Within r2SCAN on a learned potential's geometries, an added chlorine atom in amorphous Ru37Ta37N26 (ensemble average over cells) (remark: a learned potential made the glass; too high, as those sites weren't relaxed in DFT) is found to have a median of E_site − E_min over the other sites of 3.44 eV.

an added fluorine atom in amorphous W36Si14N50 (ensemble average over cells) was studied in r2SCAN on a learned potential's geometries (remark: a learned potential made the glass; too high, as those sites weren't relaxed in DFT), where its median of E_site − E_min over the other sites equals 3.40 eV.